First-principles data

LDA predicts that the HfTi₂CN₂(110) surface [I4/mmm, No. 139] (8.9 Å thick film) (remark: doubtful: it includes the strain energy of another functional's geometry) has a surface energy σ of 1.58 J/m^2.